Simulation summary

The S self-interstitial in RbPaS₃ [Pm3̄m] was studied in r2SCAN+rVV10 with HSE06 band edges (remark: further charges may be stable), where its (0/-2) defect level above the top of the valence band equals 1.60 eV and its (0/-2) defect level below the bottom of the conduction band equals 0.53 eV. The (100) facet of CaScO(AsO₄) [C2/c] (outermost layer O, subsurface O and CaScOAs) was studied in DFT-r2SCAN, where its scalar surface stress ½ Tr f (positive if tensile) equals 1.9 N/m. Within DFT-HSE06, a S atom occupying an O lattice site neighboring a C atom occupying a Si lattice site in α-quartz SiO₂ [P3₂21] (remark: C_Si–S_O can rearrange into a lower defect; the host may rearrange around C_Si–S_O(+2)) is found to have a binding energy of the complex for (C(Si)–S(O))⁺² formed from C(Si)⁺¹ + S(O)⁺¹ (isolated defects minus complex) of 1.84 eV. Within r2SCAN+rVV10, the (101) surface of Ba8Sb4H2O [I4/mmm] (ending in BaO over Ba and, on the other side, ending in Ba over Sb, Ba and H) is found to have an average surface formation energy of 0.63 J/m2 and an azimuthally averaged mean surface stress (tensile > 0) of 0.2 N/m. Within DFT-r2SCAN, the (011) CrN surface [Immm] (outermost layer a half layer of N, subsurface Cr) is found to have a surface energy per unit area of 3.5 J/m2. A random alloy of Sn0.238Ti0.762O2 [P42/mnm] was studied in DFT-r2SCAN, where its mean first-shell distance R for Sn–O pairs equals 2.05 angstrom and its mean first-shell distance R for Ti–O pairs equals 1.97 angstrom. the (011̄2) Ba₃CaRu₂O₉ surface [P3̄m1] (outermost layer a half layer of O, subsurface BaRu, from the bulk band edges) was studied in DFT-r2SCAN, where its ionization energy equals 4.5 eV. The (110) surface of YbTl [Pm-3m] (ending in YbTl over YbTl) was studied in DFT-r2SCAN, where its out-of-plane displacement of outer ytterbium atoms (positive away from the slab centre) equals 0.01 angstrom and its out-of-plane displacement of outer thallium atoms (positive away from the slab centre) equals 0.05 angstrom. Within DFT-HSE06, P on Si's site next to P on Si's site in HfSiO4 [I41/amd] (remark: shallow levels aren't counted) is found to have a highest stable charge state of 2 e. Within r2SCAN with HSE06 band edges, Bi2Si3O9 [P63/m] is found to have a p-type doping limit above the VBM of 0.70 eV and an E_C − E_F at the n-type dopability limit of 0.76 eV. the (102) chalcopyrite AgAlS₂ surface (outermost layer S, subsurface Ag₂Al₂S₂, from the bulk band edges) was studied in DFT-HSE06, where its ionization energy equals 6.9 eV. The (1110) surface of Mg5TeSe4 [I-4m2] (ending in Mg5TeSe4 over Mg5TeSe4, from the bulk band edges) was studied in r2SCAN+rVV10, where its EA equals 3.4 eV. the (001) La₃Co₂Sn₇ surface [Cmmm] (outermost layer La₂Sn₃, subsurface LaCo₂Sn₄) was studied in DFT-r2SCAN, where its work function φ equals 3.5 eV. Within r2SCAN with HSE06 band edges, Ta vacancy in B-Ta2O5 [C2/c] is found to have a number of unpaired spins in charge state +1 of 0.00, a number of unpaired spins in charge state 0 of 1, a number of unpaired spins in charge state -1 of 2, a number of unpaired spins in charge state -2 of 1, a number of unpaired spins in charge state -3 of 0.00 and a number of unpaired spins in charge state -5 of 0.00. A self-localized hole in CaF₂ [Fm3̄m] was studied in DFT-r2SCAN, where its E_trap equals 1.76 eV, its E_t − E_v equals 4.65 eV, its structural distortion energy ΔE_dist equals 2.89 eV and its hopping barrier equals 0.17 eV. Within r2SCAN with HSE06 band edges, interstitial F in RhF3 [R-3c] is found to have a number of unpaired spins in charge state +1 of 0.00, a number of unpaired spins in charge state 0 of 1 and a number of unpaired spins in charge state -1 of 0.00. Within r2SCAN+rVV10, MgHgSeS [R3m] is found to have an energy above the convex hull of 99 meV per atom, a cohesive energy per atom of 2.96 eV atom⁻¹, a density of 5.44 g/cm^3 and a ΔH_f (incl. SOC) of -0.886 eV atom⁻¹. An isolated Mn solute atom in eta-AuSn₄ [Ccce] was studied in DFT-r2SCAN (remark: it replaces Sn), where its solution enthalpy at the solid solubility limit equals 0.53 eV, its misfit volume ΔV equals -9.8 Å³ per solute atom and its magnetic moment of the solute atom equals 4.3 Bohr magnetons. Within r2SCAN+rVV10 with HSE06 band edges, a Br atom occupying a Se lattice site in orthorhombic SiSe₂ [Ibam] is found to have a (+1/0) defect level above the top of the valence band of 1.47 eV, a (+1/0) defect level below the bottom of the conduction band of 1.15 eV, a (0/-1) defect level above the top of the valence band of 2.02 eV and a (0/-1) defect level below the bottom of the conduction band of 0.60 eV. Within DFT-r2SCAN, a random alloy of YGe0.5Co0.5 [Cmcm] is found to have a mean magnitude of m_s(Y) inside atomic spheres of 0.06 Bohr magnetons and a mean magnitude of m_s(Co) inside atomic spheres of 1.51 Bohr magnetons. A dilute Zr solute in MnCoGe [Pnma] was studied in DFT-r2SCAN (remark: it replaces Mn; with a chemical potential of -0.31 eV for the replaced atom), where its heat of solution ΔH_sol from the pure element equals -1.14 eV. The La_Te–Te_La double antisite in La₈PTe₄S₃ [R3̄m] (charge: 0) was studied in r2SCAN+rVV10 (remark: ends as another defect, in which an exchanged atom lies far from the site that it was given), where its formation energy of a close antisite pair equals 6.48 eV. The Al_B–B_Al double antisite in Ag₂AlBS₄ [I4̄] (charge: 0) was studied in DFT-r2SCAN, where its formation energy of a close antisite pair equals 0.41 eV. the (101) YCuOTe surface [P4/nmm] (outermost layer Y, subsurface CuO) was studied in DFT-r2SCAN, where its surface energy per unit area equals 0.7 J/m2.